First-principles data

Q: What does HSE06 + Boltzmann transport with a constant mean free path give for La2Ni3 [Cmce, No. 64] (r2SCAN-relaxed structure, a < c < b) (remark: the same calculation in r2SCAN missed its lab check; the mean Hall coefficient's sign depends on the scattering that is assumed)?
A: The ordinary weak-field Hall coefficient at 295 K (negative if electron-like) (field along a) is -0.959 ×10⁻¹⁰ m³/C, the ordinary weak-field Hall coefficient at 295 K (negative if electron-like) (field along b) is 2.58 ×10⁻¹⁰ m³/C, the ordinary weak-field Hall coefficient at 295 K (negative if electron-like) (field along c) is -2.03 ×10⁻¹⁰ m³/C and the ordinary weak-field Hall coefficient at 295 K (negative if electron-like) (averaged over directions) is -0.137 ×10⁻¹⁰ m³/C.

Task: estimate the PBEsol + Boltzmann transport with electron-phonon scattering result for CsCl-type RuZr (remark: the same calculation in r2SCAN missed its lab check on Hall coefficients for a constant mean free path).
Answer: ordinary weak-field Hall coefficient at 295 K (negative if electron-like) 8.91 ×10⁻¹⁰ m³/C and phonon-limited Hall mobility at 295 K 140 cm²/(V s)